DFT results

With r²SCAN, we obtain for ScNiZn₅ in P4/mmm, no. 123 a bare conduction-electron plasma energy Ep of 5.40 eV, a minimum Drude plasma frequency over polarization directions of 5.24 eV, a ħω of the lowest plasmon of 13.26 eV, a −ε′/ε″ (633 nm) of 0.46, a solar absorptance at zero transmittance of 33 % and a VLT (10 nm film) of 27 %.
With r²SCAN, we obtain for LaNiPdSb₂ in P4/nmm, no. 129 a bare conduction-electron plasma energy Ep of 3.73 eV, a minimum Drude plasma frequency over polarization directions of 2.99 eV, a ħω of the lowest plasmon of 14.50 eV, a solar absorptance at zero transmittance of 46 %, a VLT (10 nm film) of 30 % and a width of the hyperbolic frequency range of 0.00 eV.
With r²SCAN, we obtain for Ni₄InSn₆ in I-42m, no. 121 a bare conduction-electron plasma energy Ep of 4.47 eV, a minimum Drude plasma frequency over polarization directions of 4.40 eV, a ħω of the lowest plasmon of 13.83 eV, a −ε′/ε″ (633 nm) of 0.17, a solar absorptance at zero transmittance of 34 % and a VLT (10 nm film) of 23 %.
Calculations on CsAlSi in P4/nmm, no. 129 with r2SCAN+rVV10 yield a bare conduction-electron plasma energy Ep of 2.13 eV, a minimum Drude plasma frequency over polarization directions of 0.36 eV, a ħω of the lowest plasmon of 0.63 eV, a width of the transparency window above the plasmon of 0.00 eV, a solar absorptance at zero transmittance of 63 % and a VLT (10 nm film) of 38 %.
With r²SCAN, we obtain for Ir₆Ga₅Al in Immm, no. 71 a bare conduction-electron plasma energy Ep of 4.74 eV, a minimum Drude plasma frequency over polarization directions of 4.64 eV, a ħω of the lowest plasmon of 19.88 eV, a solar absorptance at zero transmittance of 47 %, a VLT (10 nm film) of 30 % and a width of the hyperbolic frequency range of 0.00 eV.
Calculations on Pa₂O₂Se in P-3m1, no. 164 with r²SCAN yield a bare conduction-electron plasma energy Ep of 1.84 eV, a ħω of the lowest plasmon of 10.66 eV, a −ε′/ε″ (633 nm) of 0.37, a solar absorptance at zero transmittance of 52 %, a VLT (10 nm film) of 51 % and a mean imaginary dielectric constant ε₂ due to interband transitions at wavelengths of 800 to 2500 nm of 26.
With r²SCAN, we obtain for WFe₂B₄ in Immm, no. 71 a bare conduction-electron plasma energy Ep of 3.66 eV, a solar absorptance at zero transmittance of 44 %, a VLT (10 nm film) of 20 % and a mean imaginary dielectric constant ε₂ due to interband transitions at wavelengths of 800 to 2500 nm of 36.
Calculations on Zr₅Si₃N in P6₃/mcm, no. 193 with r²SCAN yield a bare conduction-electron plasma energy Ep of 2.67 eV, a minimum Drude plasma frequency over polarization directions of 2.21 eV, a ħω of the lowest plasmon of 17.39 eV, a solar absorptance at zero transmittance of 50 %, a VLT (10 nm film) of 24 % and a width of the hyperbolic frequency range of 0.00 eV.
Calculations on Ni5Pt4Au in P4/mmm with r²SCAN yield a bare conduction-electron plasma energy Ep of 6.16 eV, a minimum Drude plasma frequency over polarization directions of 5.35 eV, a −ε′/ε″ (633 nm) of 0.76, a solar absorptance at zero transmittance of 27 %, a VLT (10 nm film) of 21 % and a width of the hyperbolic frequency range of 0.00 eV.
With r²SCAN, we obtain for Mg₅TiIr₆ in Immm, no. 71 a bare conduction-electron plasma energy Ep of 5.79 eV, a minimum Drude plasma frequency over polarization directions of 4.86 eV, a ħω of the lowest plasmon of 17.27 eV, a solar absorptance at zero transmittance of 35 %, a VLT (10 nm film) of 27 % and a width of the hyperbolic frequency range of 0.00 eV.
With r²SCAN, we obtain for CoPtP in P4/nmm, no. 129 a bare conduction-electron plasma energy Ep of 2.68 eV, a minimum Drude plasma frequency over polarization directions of 2.62 eV, a ħω of the lowest plasmon of 22.90 eV, a solar absorptance at zero transmittance of 51 %, a VLT (10 nm film) of 32 % and a width of the hyperbolic frequency range of 0.00 eV.
With r²SCAN, we obtain for HfFePt₂ in P4/mmm, no. 123 a bare conduction-electron plasma energy Ep of 4.11 eV, a minimum Drude plasma frequency over polarization directions of 3.78 eV, a ħω of the lowest plasmon of 14.29 eV, a solar absorptance at zero transmittance of 45 %, a VLT (10 nm film) of 16 % and a width of the hyperbolic frequency range of 0.00 eV.
Calculations on Co₂InGa in P4/mmm, no. 123 with r²SCAN yield a bare conduction-electron plasma energy Ep of 3.22 eV, a ħω of the lowest plasmon of 14.67 eV, a solar absorptance at zero transmittance of 47 %, a VLT (10 nm film) of 30 % and a mean imaginary dielectric constant ε₂ due to interband transitions at wavelengths of 800 to 2500 nm of 32.
With r²SCAN, we obtain for MgAg₂Ga₂ in R-3m, no. 166 a bare conduction-electron plasma energy Ep of 7.63 eV, a minimum Drude plasma frequency over polarization directions of 7.02 eV, a ħω of the lowest plasmon of 11.68 eV, a −ε′/ε″ (633 nm) of 0.47, a solar absorptance at zero transmittance of 25 % and a VLT (10 nm film) of 14 %.
Calculations on Sr₂MgAg₂ in P4/mbm, no. 127 with r²SCAN yield a bare conduction-electron plasma energy Ep of 4.28 eV, a minimum Drude plasma frequency over polarization directions of 3.90 eV, a ħω of the lowest plasmon of 4.69 eV, a width of the transparency window above the plasmon of 0.00 eV, a −ε′/ε″ (633 nm) of 1.7 and a solar absorptance at zero transmittance of 28 %.
Calculations on Ta₂BAs in P6₃/mmc, no. 194 with r²SCAN yield a bare conduction-electron plasma energy Ep of 2.94 eV, a minimum Drude plasma frequency over polarization directions of 2.80 eV, a ħω of the lowest plasmon of 21.56 eV, a solar absorptance at zero transmittance of 48 %, a VLT (10 nm film) of 28 % and a width of the hyperbolic frequency range of 0.00 eV.